{"formula": "CuMnO2", "sg": "C2/m", "xc": "r2SCAN+U", "modulus of rigidity (G) [GPa]": 46, "Young's modulus of elasticity [GPa]": 122}
{"formula": "AlGe2La2", "sg": "C2/c", "xc": "r2SCAN+rVV10", "modulus of rigidity (G) [GPa]": 45, "Young's modulus of elasticity [GPa]": 113}
{"formula": "Ca2Mn3O8", "sg": "C2/m", "xc": "r²SCAN", "modulus of rigidity (G) [GPa]": 64, "Young's modulus of elasticity [GPa]": 167}
{"formula": "Hf4Zr3N8", "sg": "C2/m", "xc": "r²SCAN", "modulus of rigidity (G) [GPa]": 172, "Young's modulus of elasticity [GPa]": 418}
{"formula": "Co3HgNi8O32P8", "sg": "P1", "xc": "r2SCAN+U", "modulus of rigidity (G) [GPa]": 49, "Young's modulus of elasticity [GPa]": 128}
{"formula": "C2V3", "sg": "Cmcm", "xc": "r²SCAN", "modulus of rigidity (G) [GPa]": 173, "Young's modulus of elasticity [GPa]": 433}
{"formula": "Au7CaRa12", "sg": "R-3", "xc": "r²SCAN", "modulus of rigidity (G) [GPa]": 7, "Young's modulus of elasticity [GPa]": 19}
{"formula": "CoGe3S8F48", "sg": "C2/m", "xc": "r2SCAN+rVV10", "modulus of rigidity (G) [GPa]": 6, "Young's modulus of elasticity [GPa]": 16}
{"formula": "BaF2MnO4P", "sg": "P21/c", "xc": "r2SCAN+U", "modulus of rigidity (G) [GPa]": 26, "Young's modulus of elasticity [GPa]": 69}
{"formula": "AlCdCuTe3", "sg": "Cm", "xc": "r²SCAN", "modulus of rigidity (G) [GPa]": 21, "Young's modulus of elasticity [GPa]": 56}
{"formula": "GeRu2", "sg": "Pnma", "xc": "r²SCAN", "modulus of rigidity (G) [GPa]": 99, "Young's modulus of elasticity [GPa]": 263}
{"formula": "BiHoS3", "sg": "Pnma", "xc": "r2SCAN+rVV10", "modulus of rigidity (G) [GPa]": 31, "Young's modulus of elasticity [GPa]": 77}
{"formula": "SnVZr", "sg": "I4/mmm", "xc": "r²SCAN", "modulus of rigidity (G) [GPa]": 58, "Young's modulus of elasticity [GPa]": 147}
{"formula": "spessartine (Al2Mn3O12Si3)", "xc": "r2SCAN+U", "modulus of rigidity (G) [GPa]": 95, "Young's modulus of elasticity [GPa]": 242, "observed": "shear modulus = 93.35 GPa (garnet, single crystal, 298 K, Hill average of single-crystal constants, resonance)"}
{"formula": "AlO6SbSr2", "sg": "Fm-3m", "xc": "r²SCAN", "modulus of rigidity (G) [GPa]": 118, "Young's modulus of elasticity [GPa]": 290}
{"formula": "O3PbSr", "sg": "P-1", "xc": "r²SCAN", "modulus of rigidity (G) [GPa]": 30, "Young's modulus of elasticity [GPa]": 79}